Computed values

[r²SCAN ΔSCF on r²SCAN+rVV10 geometries] uncovered (110) face of molybdenum, surface Mo atom (bonded to 10 Mo, and to Si of the adsorbate; 0.1 Å above the adsorbate-free surface's top heavy atom) beside reacted SiHCl3 (split into SiH (on Mo) and 3 × Cl (on Mo)), adsorbate coverage of 0.89 per nm² (remark: its lab check passed, but had no case like this; other products may be lower): Mo 3d5/2 binding energy (referenced to the Fermi level, calibrated to one measured line) = 227.76 eV, Mo 3d5/2 CLS relative to the substrate component = -0.13 eV, initial-state contribution to the Mo 3d5/2 core-level shift relative to the substrate peak = -0.02 eV, Mo 3d5/2 XPS shift due to final-state effects, measured from the substrate's own peak = -0.11 eV